Computed values

At the rev-vdW-DF2 level, W2SSeTe2 (P3m1) shows a lattice constant a of 3.377 Å and a lattice constant c of 13.45 Å.
According to vdW-DF-C09, a neutral lanthanum antisite on the zirconium site in La-Zr-Ir compound LaZr2Ir2 (I4/mmm) (cell size N_atoms = 25) has a density of states within about 0.4 eV of the Fermi level of 0.767 states/eV per atom.
According to r2SCAN, oxygen replacing fluorine (site 1 of 3) in a sheet of In3SeF7 (1 in every 21 substituted) has a lattice constant a of 6.782 Å, a height between the outermost atoms of 2.993 Å, a mean distance from the doped site to its 3 nearest neighbours of 2.098 Å and a change in area per atom of -1.946 %.
At the PBEsol level, antimony replacing aluminum (site 1 of 2) in D022 Al3Ta (1 in every 27 substituted) shows a density of states within about 0.4 eV of the Fermi level of 0.274 states/eV per atom.
According to r2SCAN, the (001) surface of Pd3CuZn (Cmcm) (8.1 Å film) has a work function of 4.85 eV.
At the r2SCAN level, the (010) Ga5PAs2Sb2 surface (Cm) (4.1 Å thin film) shows a mean distance to the nearest neighbour of 2.404 Å, a distance between the film's outermost nuclei of 3.296 Å and a shortest distance between two atoms of 2.287 Å.
According to LDA, the Fe-Al-Pt compound Fe16Al15Pt (Fm-3m) has a density of states within about 0.4 eV of the Fermi level of 1.262 states/eV per atom, a spin polarisation near the Fermi level of -37.99 % and a largest spin moment on one atom of 0.676 μB.
According to r²SCAN+SOC, lithium replacing magnesium in Mg-Pt-Pd compound MgPt6Pd (Fm-3m) (1 in every 4 substituted) has a density of states within about 0.4 eV of the Fermi level of 0.940 states/eV per atom.
At the MS1 level, a neutral phosphorus interstitial in Ga6NP3As2 (Pm) (relative to the pure elements, supercell of 24 atoms) (remark: doubtful: it includes the strain energy of another functional's geometry) shows a defect formation energy of 1.46 eV.
According to PBEsol, aluminum replacing tin in Pd-Cu-Sn compound Pd9CuSn2 (P4/mmm) (1 in every 4 substituted) has a density of states within about 0.4 eV of the Fermi level of 0.819 states/eV per atom.
According to rVV10, a 2D sheet of Sb6S3Se2Te4 (Cm) (2-layer-thick film) (remark: doubtful) has an ionization energy of 5.11 eV.
According to PBEsol, a sheet of InPbClI2 (Cmcm) (3 layers) has an ionization energy of 5.38 eV.
According to r2SCAN, a neutral manganese antisite on the iron site in manganese iron tantalum oxide Mn2FeTaO6 (R3) (cell size N_atoms = 40) has a net spin moment of the cell of 21 μB and a largest spin moment on one atom of 4.265 μB.
According to r2SCAN, manganese replacing vanadium in vanadium nickel selenide VNi3Se4 (P-43m) (1 in every 4 substituted) (remark: doubtful: the cells may be in different spin or electronic states, so their differences needn't come from the stated change) has a density of states within about 0.4 eV of the Fermi level of 0.677 states/eV per atom.
At the AM05 level, germanium replacing silicon (6-fold site) in zirconium nickel silicide ZrNi6Si4 (P-6m2) (dopant: Ge, 25%) (remark: doubtful: the average over energy may be far from the value at the Fermi level itself, and can even change the other way) shows a density of states within about 0.4 eV of the Fermi level of 0.511 states/eV per atom.
According to r2SCAN, the (100) surface of Au-Ag-Zn compound Au6Ag2Zn3 (C2/m) (9.2 Å thin film) has a mean distance to the nearest neighbour of 2.677 Å, a distance between the film's outermost nuclei of 8.175 Å and a shortest distance between two atoms of 2.559 Å.